DFT results

## Co1 Mn1 S3 (P21/m, monoclinic), (1 0 0)-oriented surface, 11.3 Å film
PBEsol+DMFT results
maximum long-time d-shell magnetic moment in the paramagnetic phase: 3.007 μ_B
largest instantaneous d-shell moment m_inst: 3.290 μ_B